DFT results

According to HSE06, monoclinic Pu2VCl8 [C2/m] has a computed band gap of 2.16 eV.